First-principles data

Cs2Ag2ZrTe4 in C222
functional: r²SCAN+rVV10
Δa/a (%) per 1% ΔV/V: 0.28
per cent change in b-axis length for a unit-cell volume change of 1 per cent: 0.45
linear strain along c (%) per 1% increase in volume: 0.27

Ag2CdSiTeSe3 in Cm, electrons
functional: r²SCAN with spin–orbit coupling
remark: The undoped crystal's own electrons and holes change the coefficient by 10 μV/K or more up to 10¹⁸ per cm³ at 900 K, and the second set's often at heavier doping and lower temperature too. Those values hang on the gap, and on giving electrons and holes the same relaxation time. r2SCAN usually makes a gap too narrow. HSE06 gives these bands a gap of 1.20 eV
absolute Seebeck coefficient S(T = 900 K) at doping level N = 1e+18 cm⁻³: -316 μV/K
absolute Seebeck coefficient S(T = 900 K) at doping level N = 1e+19 cm⁻³: -196 μV/K
absolute Seebeck coefficient S(T = 900 K) at doping level N = 1e+20 cm⁻³: -82 μV/K

Y2Se3 in Fddd
functional: HSE06 with spin–orbit coupling
intrinsic S at 900 K: -392 μV/K

Ca2LaInSe4 in P2/m, 600 K
functional: r²SCAN+rVV10
remark: These force constants put the top of the spectrum at 230 cm⁻¹, where frozen waves give 243, so the fit is doubtful
frequency ω at which the normalized cumulative κL of 100 nm grains reaches 50%: 45 cm⁻¹
frequency ω at which the normalized cumulative κL of 100 nm grains reaches 90%: 115 cm⁻¹

Sr2Ti7O16 in R-3, at 300 K
functional: r2SCAN
median phonon mean free path for heat conduction: 5.2 nm
median heat-carrier speed: 3.8 km s⁻¹
median heat-carrier lifetime: 1.7 ps

AgCu2SbTe4 in I-42m
functional: r²SCAN+rVV10
Cu–Te nearest-neighbor distance: 2.55 angstrom
Ag–Te nearest-neighbor distance: 2.76 angstrom
Sb–Te nearest-neighbor distance: 2.81 angstrom

Mg3NiO4 in Pm-3m, at 600 K
functional: r²SCAN+U
median phonon mean free path for heat conduction: 77 nm
median heat-carrier speed: 5.2 km s⁻¹
median heat-carrier lifetime: 11 ps

Sr3MnN3 in Cmcm, 600 K
functional: r2SCAN
frequency below which phonons contribute 50% of κL: 50 cm⁻¹
frequency below which phonons contribute 90% of κL: 180 cm⁻¹